DFT results

Compound	Space group	Method	Result
KSnGeH	P3m1	DFT-HSE06	calculated smallest direct gap 1.01 eV
CsLuF4	P2_1/c	DFT-HSE06	calculated smallest direct gap 8.06 eV
Cs2GaSbCl6	Fm-3m	DFT-HSE06	calculated smallest direct gap 0.84 eV
RbNi2CoO6	P-31m	r²SCAN+U	calculated smallest direct gap 1.98 eV
Li5AgAs2	I-42d	DFT-HSE06	calculated smallest direct gap 1.56 eV; crystallographic density Dx 4.12 g cm⁻³; ΔE vs. competing phases 21 meV per atom
Hg3SnF6	R-3	rev-vdW-DF2	calculated smallest direct gap 2.32 eV
BeSc2S4	Fd-3m	DFT-HSE06	calculated smallest direct gap 1.43 eV
CuZn2GaTe4	I-42m	DFT-r2SCAN	calculated smallest direct gap 1.13 eV